{"formula": "amorphous InGaZnO4 (cooled at 3 K/ps)", "case": "Ga atom (bonded to 4 O; 3.44 Å from the defect) at an O vacancy holding one H (charge -1; as H on metal; the missing O was bonded to 2 In and 1 Zn; nearest metals In at 1.8 Å, In at 1.8 Å, Zn at 2.0 Å, Ga at 3.0 Å and Ga at 3.4 Å)", "xc": "LAK on r²SCAN geometries", "remark": "such values missed their lab check; a learned potential made the glass; metals trap two of the electrons, and in HSE06 such forms are almost never as stable as charge +1", "⁷¹Ga quadrupolar coupling constant C_Q [MHz]": -19.3}
{"formula": "amorphous Ga2O3", "case": "Ga atom (bonded to 4 O; 3.16 Å from the defect) at an O vacancy (charge 0; the missing O was bonded to 3 Ga; nearest metals Ga at 1.3 Å, Ga at 1.7 Å, Ga at 3.0 Å, Ga at 3.2 Å and Ga at 3.3 Å)", "xc": "LAK on r²SCAN geometries", "remark": "such values missed their lab check; a learned potential made the glass; includes a lasting rearrangement of the glass", "⁷¹Ga quadrupolar coupling constant C_Q [MHz]": 19.1}
{"formula": "amorphous multicomponent oxide with In, Ga and Zn cations in a mole ratio of 2:1:2", "case": "Ga atom (with a share of the trapped electrons; neighbours O at 1.88, 1.90 and 1.92 Å; nearest metal In at 2.59 Å; 2.57 Å from the defect) at an O vacancy holding one H (charge -1; as H on metal; the missing O was bonded to 2 Ga and 1 Zn; nearest metals Zn at 1.7 Å, Ga at 1.8 Å, Ga at 2.6 Å, Zn at 2.9 Å and In at 3.2 Å)", "xc": "HSE06 on r²SCAN geometries", "remark": "such values missed their lab check; a learned potential made the glass; it may ionize in a larger cell; metals trap two of the electrons, and in HSE06 such forms are almost never as stable as charge +1; includes a lasting rearrangement of the glass", "⁷¹Ga quadrupolar coupling constant C_Q [MHz]": -20.5, "electric-field-gradient (EFG) asymmetry η": 0.47}
{"formula": "amorphous In-Ga-Zn oxide (In:Ga:Zn = 2:1:1)", "case": "Ga atom (neighbours O at 1.85, 1.92, 1.92 and 1.95 Å; H at 1.90 Å; nearest metal In at 2.99 Å; 1.9 Å from the defect) at interstitial H (charge -1; as H on metal; nearest metals Ga at 1.9 Å, In at 2.0 Å, Zn at 2.5 Å, In at 3.0 Å and In at 3.1 Å)", "xc": "HSE06 on r²SCAN geometries", "remark": "such values missed their lab check; a learned potential made the glass; usually not the lowest form at this charge", "⁷¹Ga quadrupolar coupling constant C_Q [MHz]": 9.6, "electric-field-gradient (EFG) asymmetry η": 0.63}
{"formula": "amorphous In-Ga-Zn oxide (In:Ga:Zn = 1:1:4)", "case": "Ga atom (bonded to 4 O; 3.82 Å from the defect) at an O vacancy (charge +2; the missing O was bonded to 2 In and 2 Zn; nearest metals Zn at 2.4 Å, In at 2.4 Å, In at 2.4 Å, Zn at 2.9 Å and Zn at 3.4 Å)", "xc": "HSE06 on r²SCAN geometries", "remark": "such values missed their lab check; a learned potential made the glass", "⁷¹Ga quadrupolar coupling constant C_Q [MHz]": -9.9}
{"formula": "amorphous In-Ga mixed oxide with a molar In-to-Ga ratio of 3:1", "case": "Ga atom (bonded to 4 O; 3.83 Å from the defect) at interstitial H (charge +1; as a hydroxyl; nearest metals In at 2.6 Å, In at 2.6 Å, Ga at 2.8 Å, In at 2.8 Å and In at 3.2 Å)", "xc": "HSE06 on r²SCAN geometries", "remark": "such values missed their lab check; a learned potential made the glass; includes a lasting rearrangement of the glass", "⁷¹Ga quadrupolar coupling constant C_Q [MHz]": -11.5}
{"formula": "amorphous multicomponent oxide with In, Ga and Zn cations in a mole ratio of 1:3:6", "case": "Ga atom (bonded to 4 O at 1.80 to 1.90 Å), defect-free, quenched sample 4", "xc": "HSE06 on r²SCAN geometries", "remark": "such values missed their lab check; a learned potential made the glass", "⁷¹Ga quadrupolar coupling constant C_Q [MHz]": -14.7}
{"formula": "amorphous In-Ga mixed oxide with a molar In-to-Ga ratio of 2:1", "case": "Ga atom (bonded to 5 O; 2.93 Å from the defect) at interstitial H (charge +1; as a hydroxyl; nearest metals In at 2.4 Å, In at 2.6 Å, In at 2.7 Å, In at 2.7 Å and Ga at 2.9 Å)", "xc": "LAK on r²SCAN geometries", "remark": "such values missed their lab check; a learned potential made the glass", "⁷¹Ga quadrupolar coupling constant C_Q [MHz]": 12.1}